First-principles data

[r²SCAN] CuKRb2F6 (I4/m, No. 87): formation energy = -2.58 eV per atom
[r²SCAN] Sr2AcReO6 (P-1): formation energy = -2.74 eV per atom
[r2SCAN+rVV10] Ga2BiTe4 (I4/m, No. 87): hole mass (in the ab plane) = 0.38 m_e, hole mass (along c) = 2.0 m_e
[r2SCAN + spin-orbit coupling] Cu3P4S3Br3 (Pnma): valence spin splitting = 0.00 meV, valence spin splitting coefficient α = 0.00 eV Å, conduction spin splitting = 0.00 meV, conduction spin splitting coefficient α = 0.00 eV Å
[r²SCAN] IrU2C2 (I4/mmm, No. 139): wavelength (dip in reflectance) = 400 nm, reflectance (dip in reflectance) = 45 %
[r2SCAN+rVV10] BaB2Te2S6 (P-1, No. 2): band centre from the valence band top (filled shells, Te 5p) = -3.34 eV, electrons per atom (filled shells, S 3p) = 4.5, band centre from the valence band top (filled shells, S 3p) = -2.98 eV
[r²SCAN] C15 TiFe2 (Fd-3m): plasma frequency = 4.00 eV, rms Fermi velocity = 3.30 ×10⁵ m/s, resistivity times mean free path = 11.1 ×10⁻¹⁶ Ω m², spin polarisation of current = 14 %
[r²SCAN] TiCr2B4 (Immm): interband ε2 (3 eV) = 15, interband ε2 (5 eV) = 11
[r²SCAN] Li5PS4F2 (Amm2, No. 38): mean electron effective mass = 0.74 electron masses
[r²SCAN] AlTh3C3 (P4/mmm, No. 123): mean Bader basin volume (Th) = 21.4 Å³, mean Bader basin volume (Al) = 15.7 Å³, mean Bader basin volume (C) = 17.8 Å³
[r2SCAN+rVV10] Y5Te3 (P6_3/mcm, No. 193): states at Fermi level with spin-orbit coupling = 0.52 per eV per atom
[r²SCAN] GaPt2Ni5Si2 (P4/mbm, No. 127): states at the Fermi level = 0.42 per eV per atom
[r2SCAN+rVV10] C12H10Cl2HgN2 (P-1, No. 2): nearest neighbours (H–C) = 1.08 Å, nearest neighbours (N–C) = 1.28 Å, nearest neighbours (N–Hg) = 2.32 Å, nearest neighbours (Hg–Cl) = 2.44 Å, nearest neighbours (H–Cl) = 2.66 Å
[r²SCAN] Ag2As2O7 (C2/c): hole mass (along c) = 1.5 m_e, hole mass (along b) = 4.9 m_e
[r²SCAN] Sn3AlNi12 (P4/mmm, No. 123): mean Bader charge (Ni) = -0.31 e, mean Bader charge (Al) = 1.99 e, mean Bader charge (Sn) = 0.58 e
[r²SCAN] GaInPd6 (P4/mmm, No. 123): interband ε2 (0.5 eV) = 43, interband ε2 (0.75 eV) = 27, interband ε2 (1 eV) = 24, interband ε2 (1.25 eV) = 24, interband ε2 (1.5 eV) = 28, interband ε2 (2 eV) = 32